First-principles data

1. ordered Ga0.25Al0.75P in No. 215, K incorporated on the Al sublattice (KAl), atomically ordered alloy, each species in equilibrium with its pure elemental phase: hybrid DFT (HSE06) (remark: not checked against measurements) defect formation energy with EF halfway between the VBM and CBM 4.98 eV, lowest-formation-energy charge state at midgap -1 e, defect formation energy of the +3 charge state for EF at the valence band edge 4.52 eV, defect formation energy of the +1 charge state for EF at the valence band edge 4.57 eV, defect formation energy of the 0 charge state for EF at the valence band edge 5.07 eV, defect formation energy of the -1 charge state for EF at the valence band edge 6.13 eV